Formula  Space group  Method  Result
tetragonal BaRuIrSi2  I-4m2  r2SCAN  interband ε2 (3 eV) 11; interband ε2 (5 eV) 6.4
orthorhombic cesium tetrafluoroaurate(III)  Immm  HSE06  computed band gap 4.55 eV
triclinic C16H11AgN4O3  P-1  r2SCAN+rVV10  electrons per atom (filled shells, N 2p) 3.0; band centre from the valence band top (filled shells, N 2p) -5.25 eV; electrons per atom (filled shells, H 1s) 0.6; band centre from the valence band top (filled shells, H 1s) -6.49 eV
Ag2Au8Ga  C2/m  r2SCAN  nearest neighbours (Au–Ga) 2.76 Å; nearest neighbours (Au–Au) 2.83 Å; nearest neighbours (Ag–Au) 2.86 Å
monoclinic C14H16O4Se  C2/c  r2SCAN with spin–orbit coupling  valence spin splitting 0.00 meV; valence spin splitting coefficient α 0.00 eV Å; conduction spin splitting 0.00 meV; conduction spin splitting coefficient α 0.00 eV Å
Pt  P63/mmc  r2SCAN  permittivity at 633 nm (ε1) -24; permittivity at 633 nm (ε2) 20
tetragonal V2Co9Al  P4/mmm  r2SCAN  volume 11.0 Å³ per atom
rhombohedral Tl2U3HfO12  R-3m  HSE06  computed band gap 3.64 eV